formula, symmetry, functional, remark, bulk over shear modulus, longitudinal sound speed [km/s], transverse sound speed [km/s], mean sound speed [km/s], Debye temperature [K], minimum lattice thermal conductivity [W/(m K)]
Y4AuGa12, Im-3m, r²SCAN, "metallic, and in good metals electrons carry most of the heat", 1.65, 4.59, 2.66, 2.95, 330, 0.78
ScNiCuIn intermetallic, "F-43m, #216", r²SCAN, "metallic, and in good metals electrons carry most of the heat", 2.26, 5.04, 2.66, 2.97, 354, 0.92